{"compound": "Na4CrO5", "space_group": "I4, #79", "method": "r²SCAN", "average electron effective mass [m₀]": 27.00}
{"compound": "Y3Ni2In3", "space_group": "P-62m, #189", "method": "r²SCAN", "orbital-resolved DOS at EF for Y 4d (eV⁻¹ per Y atom)": 0.77, "orbital-resolved DOS at EF for Ni 3d (eV⁻¹ per Ni atom)": 0.37, "orbital-resolved DOS at EF for In 5s (eV⁻¹ per In atom)": 0.034, "orbital-resolved DOS at EF for In 5p (eV⁻¹ per In atom)": 0.49}